Computed values

formula; system; method; remark; log10(R_W(110)/R_Si3N4) for uptake at 150 °C; log10(R_W(110)/R_Si3N4) for uptake at 250 °C; log10(R_W(110)/R_Si3N4) for uptake at 350 °C
clean W(110) vs. a-Si3N4 bearing 4.3 NH2/nm² and 4.3 NH/nm²; "initial uptake of Mo(CO)6 after the inhibitor benzotriazole (100 Pa; a layer with a one-molecule gap in each cell wherever it stays), P_prec = 10 Pa"; transition-state theory on r2SCAN+rVV10 (no better than guessing on published processes); "this method missed its lab check on sticking probabilities; first steps on ideal surfaces, not a film's selectivity; one patch of a glass that a learned potential made; the slab has a lower form; this approach missed its lab check on selectivity; uptake on Si3N4 may be too high; uptake on W(110) may be too high"; 13.4; 11.6; 10.3